{"formula": "magnesium iron oxide (Mg3FeO6)", "sg": "R-3", "xc": "r2SCAN+U", "magnetic moment [μB/atom]": 0.40}
{"formula": "Ca-Ag compound Ca2Ag3", "sg": "Cmce", "xc": "r²SCAN", "Ca 3d contribution to N(EF) in states per eV per Ca atom": 0.45, "Ag 4d contribution to N(EF) in states per eV per Ag atom": 0.036}
{"formula": "Rb2PaI2Cl4", "sg": "I4/mmm", "xc": "r2SCAN+rVV10", "average Bader volume of Rb [Å³]": 31.3, "average Bader volume of Pa [Å³]": 20.0, "average Bader volume of I [Å³]": 49.9, "average Bader volume of Cl [Å³]": 35.5}
{"formula": "LaScPt2Sn2", "sg": "P-3m1", "xc": "r²SCAN", "K0 [GPa]": 106}